Formula, Space group, System, Functional, Remark, Result
ZnTe, F-43m, "Na on Zn's site at the coherent twin boundary on (111), a rotation twin, charge -1", r²SCAN, not checked against measurements, "dopant segregation energy at the site closest to the fault plane, taken from the side of the polar fault with the lower dopant energy, negative values meaning segregation is favored -0.021 eV; dopant segregation energy at the most favorable site near the fault, taken from the side of the polar fault with the lower dopant energy, negative values meaning segregation is favored -0.026 eV"
ZnO, P63mc, "Na on Zn's site at the prismatic stacking fault on (11-20), with a shift of 1/2[1-101], charge -1", HSE06 on r2SCAN geometries, not checked against measurements, segregation energy at the site closest to the fault plane (negative = bound) -0.136 eV
tantalum metal (Ta), "Im-3m, no. 229", Cd_Ta at the unstable stacking fault along the 1/2[1-11] slip path on (110), r²SCAN, not checked against measurements, "segregation energy at the site closest to the fault plane (negative = bound) 0.018 eV; change in fault energy per 1% of sites, estimated for a dilute random solid solution 8.1 mJ/m²"
substitutional As on one Si site 2.7 Å below the Si-terminated IrSi(011) surface, -, lattice parameters b < a < c, r2SCAN+rVV10 on rescaled rev-vdW-DF2 geometries, "the same calculation in rev-vdW-DF2 missed its lab check on pure metals; reference state: a whole plane shifted sideways, so it may depend on the slab's size", segregation energy relative to the equivalent site 4.5 Å below the surface (negative if this site is favored) 0.26 eV
indium(III) nitride (InN), "P63mc, no. 186", "Y substituting for In at an IDB*-type inversion domain boundary on (10-10), q = 0", r²SCAN, not checked against measurements, segregation energy at the site closest to the fault plane (negative = bound) -0.040 eV
aluminium nitride (AlN), "P63mc, no. 186", "H interstitial at the (10-10) IDB* inversion domain boundary, q = +1", r²SCAN, not checked against measurements, segregation energy at the lowest-energy site in the fault (negative = bound) -0.516 eV
Rh, Fm-3m, Mg on Rh's site at the coherent twin boundary on (111), PBEsol on r2SCAN geometries, not checked against measurements, segregation energy at the site closest to the fault plane (negative = bound) -0.099 eV; segregation energy at the lowest-energy site near the fault (negative = bound) -0.074 eV
gallium(III) nitride (GaN), "P63mc, no. 186", "Mn substituting for Ga at the I1 intrinsic stacking fault on (0001), q = -1", HSE06 on r2SCAN geometries, not checked against measurements, "dopant segregation energy at the site closest to the fault plane, taken from the side of the polar fault with the lower dopant energy, negative values meaning segregation is favored 0.062 eV; dopant segregation energy at the most favorable site near the fault, taken from the side of the polar fault with the lower dopant energy, negative values meaning segregation is favored 0.007 eV"
Zr, P63/mmc, interstitial He at the I2 stacking fault on (0001), PBEsol on r2SCAN geometries, not checked against measurements, segregation energy at the lowest-energy site in the fault (negative = bound) -0.200 eV
I_Si defect 1.4 Å beneath the Si-terminated MnP-type RhSi(011) surface, -, lattice parameters b < a < c, BEEF-vdW on rescaled rev-vdW-DF2 geometries, "the same calculation in rev-vdW-DF2 missed its lab check on pure metals; metastable, as the impurity lies over 1 eV lower away from the site; reference state: a whole plane shifted sideways, so it may depend on the slab's size", segregation energy relative to the equivalent site 4.2 Å below the surface (negative if this site is favored) -0.18 eV
carborundum (SiC), "P63mc, no. 186", "scandium occupying the silicon site at a fault with the (4,1) stacking sequence on the (0001) plane, 4H, Zhdanov sequence towards the Si face, q = -1", HSE06 on r2SCAN geometries (VASP), not checked against measurements; uncertain by about 0.005 eV from the potential step across the fault, energy change on moving the guest from a bulk cubic site on its lower-energy side of the polar fault to the site nearest the fault plane (negative if bound) 0.213 eV; energy change on moving the guest from a bulk cubic site on its lower-energy side of the polar fault to the lowest-energy site near the fault (negative if bound) 0.091 eV
ruthenium metal (Ru), "P63/mmc, no. 194", Sc_Ru at the unstable stacking fault along the 1/3[-12-10] slip path on (10-10), r²SCAN, not checked against measurements; the reference site may not be converged, segregation energy at the site closest to the fault plane (negative = bound) -0.877 eV
molybdenum (Mo), "Im-3m, no. 229", Si_Mo at the unstable stacking fault along the 1/2[1-11] slip path on (110), r²SCAN, not checked against measurements, "segregation energy at the site closest to the fault plane (negative = bound) -0.635 eV; change in fault energy per 1% of sites, estimated for a dilute random solid solution -25.7 mJ/m²"
titanium mononitride (TiN), "Fm-3m, no. 225", Ta_Ti at the unstable stacking fault along the 1/2[1-10] slip path on (110), r²SCAN, not checked against measurements, segregation energy at the site closest to the fault plane (negative = bound) -0.131 eV
Au, Fm-3m, Ag on Au's site at the top of the slip by 1/6[11-2] on (111), PBEsol on r2SCAN geometries, not checked against measurements, segregation energy at the site closest to the fault plane (negative = bound) 0.023 eV; segregation energy at the lowest-energy site near the fault (negative = bound) 0.001 eV
GaAs, F-43m, "Ge on Ga's site at the coherent twin boundary on (111), a rotation twin, charge +1", PBEsol on rescaled r2SCAN geometries (VASP), not checked against measurements; uncertain by about 0.005 eV from the potential step across the fault, "dopant segregation energy at the site closest to the fault plane, taken from the side of the polar fault with the lower dopant energy, negative values meaning segregation is favored -0.009 eV; dopant segregation energy at the most favorable site near the fault, taken from the side of the polar fault with the lower dopant energy, negative values meaning segregation is favored -0.008 eV"
ruthenium monoaluminide (RuAl), "Pm-3m, no. 221", "W_Al at the (110) APB, 1/2[1-11] translation, with the structure then moved off ideal parallel to the fault plane", r²SCAN, not checked against measurements, segregation energy at the site closest to the fault plane (negative = bound) 0.355 eV; segregation energy at the lowest-energy site near the fault (negative = bound) 0.018 eV
Si-terminated (021) surface of C49-TiSi2 containing one Al-on-Ti point defect at a depth of 1.0 Å, -, "axes a < c < b, Al relaxes off the site", RPBE on rescaled rev-vdW-DF2 geometries, "the same calculation in rev-vdW-DF2 missed its lab check on pure metals; the real surface would probably be partly covered by its own adatoms; reference state: metastable, as a structure with a displaced host atom lies lower", segregation energy relative to the equivalent site 4.5 Å below the surface (negative if this site is favored) -1.24 eV
one Ni atom filling a single Co vacancy 3.0 Å beneath the Co/Si-terminated (100) facet of CoSi, -, -, RPBE on rescaled rev-vdW-DF2 geometries, the same calculation in rev-vdW-DF2 missed its lab check on pure metals, segregation energy relative to the equivalent site 4.3 Å below the surface (negative if this site is favored) -0.03 eV
W, Im-3m, Au on W's site at the top of the slip by 1/2[11-1] on (112), RPBE on r2SCAN geometries, not checked against measurements; the reference site may not be converged, segregation energy at the site closest to the fault plane (negative = bound) -1.364 eV
indium(III) arsenide (InAs), "F-43m, no. 216", "Zn replacing In at the coherent twin interface with (111) twin plane, rotational twin, charge state -1", PBEsol on r2SCAN geometries, not checked against measurements, "dopant segregation energy at the site closest to the fault plane, taken from the side of the polar fault with the lower dopant energy, negative values meaning segregation is favored 0.021 eV; dopant segregation energy at the most favorable site near the fault, taken from the side of the polar fault with the lower dopant energy, negative values meaning segregation is favored 0.000 eV"
copper (Cu), "Fm-3m, no. 225", He interstitial at an extrinsic (111) SF, PBEsol on r2SCAN geometries, not checked against measurements, segregation energy at the lowest-energy site in the fault (negative = bound) -0.056 eV
boron monoarsenide (BAs), "F-43m, no. 216", "Sn replacing B at the coherent twin interface with (111) twin plane, rotational twin, charge state +1", PBEsol on rescaled r2SCAN geometries (VASP), not checked against measurements; uncertain by about 0.005 eV from the potential step across the fault, "dopant segregation energy at the site closest to the fault plane, taken from the side of the polar fault with the lower dopant energy, negative values meaning segregation is favored -0.129 eV"
aluminium (Al), "Fm-3m, no. 225", Te replacing Al at the coherent twin interface with (111) twin plane, RPBE on rescaled r2SCAN geometries (VASP), not checked against measurements, segregation energy at the site closest to the fault plane (negative = bound) -0.123 eV
Os, P63/mmc, Si on Os's site at the I2 stacking fault on (0001), PBEsol on r2SCAN geometries, not checked against measurements; the reference site may not be converged, segregation energy at the site closest to the fault plane (negative = bound) -0.427 eV
Re, P63/mmc, Ca on Re's site at the I2 stacking fault on (0001), PBEsol on r2SCAN geometries, not checked against measurements, segregation energy at the site closest to the fault plane (negative = bound) -0.758 eV
carbon (C), "Fd-3m, no. 227", "Ge replacing C at the coherent twin interface with (111) twin plane, q = 0", r²SCAN, not checked against measurements, "segregation energy at the site closest to the fault plane (negative = bound) -0.312 eV; change in fault energy per 1% of sites, estimated for a dilute random solid solution -7.6 mJ/m²"
indium(III) phosphide (InP), "F-43m, no. 216", "Al replacing In at the coherent twin interface with (111) twin plane, rotational twin, charge state 0", HSE06 on r2SCAN geometries (VASP), not checked against measurements, segregation energy at the site closest to the fault plane (negative = bound) 0.013 eV; segregation energy at the lowest-energy site near the fault (negative = bound) -0.004 eV
platinum (Pt), "Fm-3m, no. 225", substitutional Au on the Pt site at the (111) intrinsic stacking fault, r²SCAN, not checked against measurements, segregation energy at the site closest to the fault plane (negative = bound) -0.072 eV
elemental silicon (Si), "Fd-3m, no. 227", "interstitial silver at an intrinsic stacking fault on the (111) plane, q = +1", r2SCAN (VASP), not checked against measurements, segregation energy at the lowest-energy site in the fault (negative = bound) -0.245 eV
moly disilicide (MoSi2), "I4/mmm, no. 139", "As substituting for Si at the (110) stacking fault, one half-crystal displaced by 1/4[1-11] relative to the other", RPBE on r2SCAN geometries, not checked against measurements, segregation energy at the site closest to the fault plane (negative = bound) 0.237 eV; segregation energy at the lowest-energy site near the fault (negative = bound) 0.035 eV
AlAs, F-43m, "Si on As's site at the intrinsic stacking fault on (111), charge -1", HSE06 on r2SCAN geometries, not checked against measurements, "dopant segregation energy at the site closest to the fault plane, taken from the side of the polar fault with the lower dopant energy, negative values meaning segregation is favored 0.022 eV; dopant segregation energy at the most favorable site near the fault, taken from the side of the polar fault with the lower dopant energy, negative values meaning segregation is favored -0.004 eV"